Calculated properties

| Crystal | Space group | System | Theory | Remark | Result |
|---|---|---|---|---|---|
| TiSi2 | Cmcm | free-standing 1.47 nm diameter [100] nanowire, 42 atoms per repeat, as Ti14Si28 | PBEsol on rescaled r2SCAN geometries | this method missed its lab check on elements' work functions | work function 4.30 eV |
| Si0.5Ge0.5(100)-(2×1), with one F on each dimer atom | - | etch step (*Si)SiF3 + *Ge-F → *Si-*Ge + SiF4(g), where the two that stay were already bonded before the step (SiF4 leaving, with a neighbour's F; once the site has reacted with 2 F2), at the Si that starts bonded to F at 1.56, F at 1.58, F at 1.60 and Si at 2.33 Å, whose 2.33 Å bond breaks, 1.22 nm² cell | HSE06-D3(BJ)//r2SCAN+rVV10 | its k-points omit Γ, so the gap may be too wide; may include the relief of strain in an etched pit; one random arrangement of the alloy | calculated gap of the thin slab with its surface states (after the step, with any gaseous product gone) 1.63 eV; highest occupied level of the slab (after the step, with any gaseous product gone, relative to vacuum) -7.11 eV; lowest unoccupied level of the slab (after the step, with any gaseous product gone, relative to vacuum) -5.48 eV |
| gas-phase ligand exchange Cu(iPr-amd) + SiH(CH3)3 → CuH + Si(CH3)3(N(C(CH3)(NCH(CH3)2))(CH(CH3)2)) | - | iPr-amd: N,N'-diisopropylacetamidinate | transition-state theory with Eckart tunneling on PW6B95-D3(BJ)//ωB97X-D3(BJ) | not checked against measurements | log10 of the rate constant in cm³ molecule⁻¹ s⁻¹ (100 °C, high-pressure limit) -17.7; log10 of the rate constant in cm³ molecule⁻¹ s⁻¹ (200 °C, high-pressure limit) -17.4; log10 of the rate constant in cm³ molecule⁻¹ s⁻¹ (300 °C, high-pressure limit) -17.2; log10 of the rate constant in cm³ molecule⁻¹ s⁻¹ (400 °C, high-pressure limit) -17.0 |
| m-O2Zr | - | aluminum–tantalum defect pair (Al_Zr–Ta_Zr), charge +1, spin 1/2, about C1 symmetry, nucleus: Al with 6 O at 1.85 to 2.07 Å, part of the defect, 2.07 Å from the atom with the most spin | HSE06 | a lower, rearranged state exists; the isotropic part lacks core polarization | principal ²⁷Al hyperfine value (smallest in size) -15.0 MHz; principal ²⁷Al hyperfine value (middle in size) -17.6 MHz; principal ²⁷Al hyperfine value (largest in size) -17.7 MHz |
| clean (100) surface of germanium with buckled dimers in a p(2×2) arrangement | - | one impact of a neutral 50 eV Ar atom, normally incident, offset 0.1 Å from the centre of the widest interatomic gap at the top, straight-line path 1.88 Å from one Ge 1.6 Å below the top and 0.26 Å from a second Ge 3.0 Å below the top, Ts = 0 K, depth positive into the host from its highest atom, negative above | r2SCAN molecular dynamics | one trajectory, not a mean | kinetic energy of the slab (at 650.5 fs) 4.31 eV |
| amorphous HfO2 bearing 6.7 OH groups per square nanometer | - | N atom (in C9H17N2Zr; bonded to 2 C and Zr, and to Hf of the surface) of the adsorbed product of the step O-H* + ZrCp(NMe2)3 → O-Zr(C5H5)(NMe2)2* + HNMe2, coverage = 0.84/nm2 | r2SCAN+rVV10 | one small patch, and a learned potential made the glass; the product may have lower forms | shortest bond length N-C 1.46 Å; longest bond length N-C 1.47 Å; bond length N-Zr 2.27 Å; bond length N-Hf (to the surface) 2.32 Å; height above the adsorbate-free surface's top heavy atom -0.8 Å |
| B–O bond cleavage in B(OH)F-OSi(OH)3 (a borosilicate glass cluster model) by H2PO4⁻ in aqueous solution | - | 3 additional explicit H₂O, etchant at 1 mol L⁻¹, associative reaction path | B3LYP-D4/C-PCM | this method missed its lab check | Gibbs energy rise at 25 °C (between the two points that set ωB97M-V's barrier) 43.0 kJ/mol |
| CuAu-type In0.5Ga0.5As | - | chromium at the gallium position, ordered alloy, lowest-energy configuration for each charge state | r2SCAN | not checked against measurements | lowest principal value of the elastic dipole (positive if it expands the crystal) (charge 0) -2.5 eV; middle principal value of the elastic dipole (positive if it expands the crystal) (charge 0) -2.1 eV; highest principal value of the elastic dipole (positive if it expands the crystal) (charge 0) 4.0 eV |